First-principles data

1. rhombohedral Bi(01-12) deposited on orthorhombic Li2PdO2(011): r2SCAN+rVV10 with HSE06 band edges (remark: this method failed a lab check: a barrier's change between two metals on one substrate) Schottky barrier Φ_n 1.48 eV, Schottky barrier Φ_p 1.77 eV
2. Au on Ge(110): r2SCAN with HSE06 band edges Schottky barrier Φ_n 0.60 eV, Schottky barrier Φ_p 0.05 eV; vs observed: Au on Ge: Schottky barrier for electrons = 0.59 eV (300 K, typical value, clean interface, zero field), Schottky barrier for holes = 0.07 eV (interface Fermi level above valence band maximum)
3. Si(111) contacted by Ti5Si3, with segregated La: r2SCAN with HSE06 band edges (remark: this method failed its lab check) Schottky barrier Φ_n 0.42 eV, Schottky barrier Φ_p 0.70 eV
4. TiC on Si(001): r2SCAN with HSE06 band edges (remark: this method failed its lab check) Schottky barrier Φ_n 0.24 eV, Schottky barrier Φ_p 0.88 eV